{"formula": "AgAuInGaTe3Se", "sg": "P1", "xc": "r²SCAN", "theoretical least direct gap [eV]": 0.54}
{"formula": "Fe10Co3Si11", "sg": "P3", "case": "double counting: fixed, bands: r2scan, kelvin: 600", "xc": "r2SCAN+DMFT at 600 K with a fixed double counting, paramagnetic, with an assumed rate for phonons", "resistivity at 600 K by DMFT [μΩ cm]": 310, "paramagnet's Seebeck coefficient at 600 K by DMFT [μV/K]": 5}